interstitial boron in the Σ5 (310)[001] symmetrical tilt grain boundary of face-centred cubic Cu, 0.20 nm² of GB area per B atom, stretched perpendicular to the GB plane at 0 K, in-plane lattice parameters fixed, bicrystal of 40 sites, 3.6 Å minimum width, GBs 12 Å apart, strain measured from the undoped bicrystal length, tension taken as positive by GGA-PBEsol (remark: not fully relaxed) -> normal component of stress at 20.25% extension 13.6 GPa, normal component of stress at 21% extension 13.9 GPa